[r2SCAN+rVV10] β-gallia-structured Al2O3(100)–Rh(001) interface: spacing = 2.30 Å
[r2SCAN+rVV10] Y2O3(110)–Ir(001) interface: spacing = 2.26 Å
[r2SCAN+rVV10] Mo(110) on La-ended La2SiO5(010) (X1 oxyorthosilicate structure): spacing = 1.91 Å
[r2SCAN+rVV10] TiAl(101) on YAlO3(100) (orthorhombic perovskite structure): spacing = 1.71 Å